Simulation summary

Q: What does ωB97M-V//r2SCAN+rVV10 give for the reaction O-H* + Hf(NMe2)4 → O-Hf(NMe2)3* + HNMe2 (Hf(NMe2)4 = tetrakis(dimethylamido)hafnium) at a full inhibitor layer of (diethylamino)trimethylsilane (bound by SiMe3(NEt2) + H* → SiC3H9* + C4H11N; 2.5 per nm²), less one molecule per cell, on a-HfO2 with an OH site density of 6.7 sites/nm² (in-plane cell area 1.19 nm²) (remark: not checked against measurements; one patch of a glass that a learned potential made)?
A: The E(adsorbed products) − E(separated reactants) is -1.91 eV.

Task: estimate the optB88-vdW//r2SCAN+rVV10 result for the reaction [C2H3O2]* + Mo(cht)(CO)3 → [C2H3O2]Mo(cht)(CO)2* + CO (Mo(cht)(CO)3 = tricarbonyl(cycloheptatriene)molybdenum) at a full inhibitor layer of acetic acid (bound by AcOH + OH* → C2H3O2* + H2O; 3.4 per nm²), less one molecule per cell, on a-SiO2 with an OH site density of 4.1 sites/nm² (in-plane cell area 1.45 nm²) (remark: not checked against measurements; one patch of a glass that a learned potential made; the slab has a lower form).
Answer: E(adsorbed products) − E(separated reactants) 0.33 eV and ΔE, separated reactants → separated products 0.64 eV

Task: estimate the r2SCAN+rVV10 result for the reaction Si-N + HF → Si-F + H-N of one molecule with one Si-N bond in vitreous Si3N4 (attack on Si bonded to 4 N, cleaving one 1.66 Å bond to N that bridges 2 Si at 113°, site chosen for low product energy) (remark: this method missed its lab check on reaction energies; a learned potential made the glass; the molecule splits at another bond first; the attacked bond doesn't fully break).
Answer: energy of the product minus that of the free molecule plus the empty glass -2.05 eV

Q: What does RPBE//rev-vdW-DF2 give for dissociation of adsorbed cyclo[C(CH2CH3)(O)CHCHCHCHCH] into cyclo[C(CH2CH3)(O)CCHCHCHCH]* and H* on Mo(321) (remark: not checked against measurements)?
A: The reaction energy relative to isolated adsorbed species, without coadsorbate interactions is 0.07 eV.

Q: What does r2SCAN+rVV10//rev-vdW-DF2 give for AlHF* ⟶ AlH* + F* at the Al-terminated (110) facet of γ-phase TiAl (remark: this method puts whole depositions too far uphill; the slab's lower magnetic state isn't used)?
A: The reaction energy relative to isolated adsorbed species, without coadsorbate interactions is 0.33 eV.

Task: estimate the RPBE//rev-vdW-DF2 result for the elementary step CH* -> C* + H* on the W(110) surface (remark: not checked against measurements).
Answer: reaction energy relative to isolated adsorbed species, without coadsorbate interactions 0.25 eV

Task: estimate the RPBE//rev-vdW-DF2 result for CHNH2* → CHNH* + H* on Ru(10-11) (remark: not checked against measurements).
Answer: reaction energy relative to isolated adsorbed species, without coadsorbate interactions -0.62 eV

Task: estimate the r2SCAN+rVV10//rev-vdW-DF2 result for Mo(NH2)(HF)F3* dissociation to Mo(NH2)F3* + HF* on β-Mo2N(001) (Mo/N termination) (remark: this method puts whole depositions too far uphill; may include the slab's own magnetism).
Answer: reaction energy relative to isolated adsorbed species, without coadsorbate interactions -0.05 eV